Simulation summary

Q: What does r²SCAN+U give for Ni3O6Te (space group P2_1/c, monoclinic)?
A: The mean Bader charge (Ni) is 1.36 e, the mean Bader charge (Te) is 3.40 e and the mean Bader charge (O) is -1.25 e.

Task: estimate the r²SCAN+rVV10 result for Ba2InSb2 (space group Cmc21).
Answer: mean Bader charge (Ba) 1.29 e, mean Bader charge (In) 0.09 e and mean Bader charge (Sb) -1.34 e

Q: What does DFT (r2SCAN) give for CaGa2Ir2 (space group I4/mmm, tetragonal)?
A: The mean Bader charge (Ca) is 1.46 e, the mean Bader charge (Ir) is -1.27 e and the mean Bader charge (Ga) is 0.54 e.

Task: estimate the r²SCAN+rVV10 result for C10H22Cl4Cu2N2 (space group P2_1/c, monoclinic).
Answer: mean Bader charge (N) -1.11 e, mean Bader charge (H) 0.12 e, mean Bader charge (Cu) 0.58 e, mean Bader charge (C) 0.13 e and mean Bader charge (Cl) -0.68 e

Task: estimate the r²SCAN+rVV10 result for MnPtS4 (space group C2/m, monoclinic).
Answer: mean Bader charge (Mn) 1.34 e, mean Bader charge (Pt) 0.54 e and mean Bader charge (S) -0.47 e

Task: estimate the DFT (r2SCAN) result for ZrV4S8 (space group P63/mmc).
Answer: mean Bader charge (Zr) 2.14 e, mean Bader charge (V) 1.42 e and mean Bader charge (S) -0.97 e

Task: estimate the DFT (r2SCAN) result for MgS4ScZr (space group Imma, orthorhombic).
Answer: mean Bader charge (Mg) 1.68 e, mean Bader charge (Sc) 1.85 e, mean Bader charge (Zr) 2.05 e and mean Bader charge (S) -1.39 e

Q: What does DFT (r2SCAN) give for Mn3O2Sb2Sr2 (space group I4/mmm, tetragonal)?
A: The mean Bader charge (Sr) is 1.51 e, the mean Bader charge (Mn) is 0.86 e, the mean Bader charge (Sb) is -1.35 e and the mean Bader charge (O) is -1.45 e.

Q: What does DFT (r2SCAN) give for Ca2SiO3Cl2 (space group I4/m)?
A: The mean Bader charge (Ca) is 1.64 e, the mean Bader charge (Si) is 3.33 e, the mean Bader charge (O) is -1.66 e and the mean Bader charge (Cl) is -0.82 e.

Q: What does DFT (r2SCAN) give for AuNiV6 (space group Pm-3, cubic)?
A: The mean Bader charge (V) is 0.59 e, the mean Bader charge (Ni) is -1.43 e and the mean Bader charge (Au) is -2.09 e.

Task: estimate the DFT (r2SCAN) result for Hf10Ga3Sb3 (space group P-62m).
Answer: mean Bader charge (Hf) 1.03 e, mean Bader charge (Ga) -1.62 e and mean Bader charge (Sb) -1.81 e

Q: What does DFT (r2SCAN) give for NiRhZn (space group P-3m1, trigonal)?
A: The mean Bader charge (Ni) is 0.08 e, the mean Bader charge (Rh) is -0.47 e and the mean Bader charge (Zn) is 0.38 e.